The (010) facet of Li2RuSb2 in Cmcm (14.0 Å thick film) was studied in PET-OMAD-S (machine-learned potential), where its surface energy per unit area equals 0.2 J/m2. The (11-20) facet of Cs2TiCl3Br3 in R3m (11.1 Å thick film) was studied in DFT-PBEsol, where its E_vac − E_VBM equals 6.5 eV. Within DFT-PBEsol, HfTa4C5 in R-3m is found to have a DOS near EF (about ±0.4 eV) of 0.282 states/eV per atom. Within DFT-PBEsol, La3Ag4Sn4 in Immm is found to have a cell volume per atom of 24 Å3/atom. Within vdW-DF-C09, the (010) facet of ReCoP in Pnma (3.8 Å thick film) is found to have an E_vac − EF of 5.1 eV. The (110) surface of thortveitite-type In2Ge2O7 in C2/m (15.9 Å film) was studied in SevenNet-l3i5 (machine-learned potential), where its surface energy per unit area equals 0.8 J/m2. The (10-10) facet of 211 MAX phase Zr2CAl (14.2 Å thick film) was studied in DFT-PBEsol, where its E_vac − EF equals 3.8 eV. Within DFT-r2SCAN, SnPbSi4C3Ge3 in Cm (remark: doubtful: it includes the strain energy of another functional's geometry) is found to have an energy relative to the composition-weighted average of Sn2Si4C3Ge3 and Pb2Si4C3Ge3 in their Cm forms of 105.8 meV per atom. A neutral Li vacancy (V(Li)) in LiCu3 in I4/mmm (32-atom simulation cell, Cu-rich chemical potentials) was studied in DFT-PBE, where its defect formation enthalpy ΔHf equals 1.2 eV. Within DFT-r2SCAN, NaAgF2 in P4/mmm (remark: doubtful: it includes the strain energy of another functional's geometry) is found to have an energy relative to the composition-weighted average of AgF and NaF in their Fm-3m forms of 34.85 meV per atom. Within PBE+SOC, a nanosheet of ordered Sn0.5Ge0.5TeSe is found to have a DOS near EF (about ±0.4 eV) of 0.453 states/eV per atom. Within DFT-PBE, the (100) facet of monoclinic GaAlO3 (17.7 Å thick film) is found to have an E_vac − E_VBM of 6.8 eV. Within SCC-DFTB (tight binding), a neutral lattice vacancy (V(Si)) (site 4 of 4) in silicon in C2/m (48-atom host supercell) is found to have a calculated maximum bandgap in the neighbourhood of the Fermi energy of 0.325 eV and a calculated HOMO-LUMO gap of 0.000 eV. Measurements on undoped Si (phase not stated) find a band gap of 1.12 eV (indirect, intrinsic). A neutral Zn vacancy (V(Zn)) in zinc telluride in Imm2 (32-atom supercell at -3% equibiaxial strain parallel to (110), Te-rich growth conditions) was studied in DFT (LDA) (remark: doubtful: it includes the strain energy of another functional's geometry), where its defect formation enthalpy ΔHf equals 1.5 eV. A neutral Pb vacancy (V(Pb)) (6-fold site) in Pb3ZrTi2O9 in Pm (30-atom host supercell, chemical potentials taken from the elemental phases) was studied in DFT-PBE, where its defect formation enthalpy ΔHf equals 3.8 eV. The (100) facet of ordered RuP0.5As0.5 in Pmn21 (6.4 Å thick film) was studied in DFT-PBE, where its DOS near EF (about ±0.2 eV) equals 0.841 states/eV per atom.